DFT results

r2SCAN meta-GGA run on tetragonal La₄BiS₇ (#115), P = 3 GPa finished: electronic DOS in a window of about ±0.4 eV centered on the Fermi energy = 0.201 states/eV per atom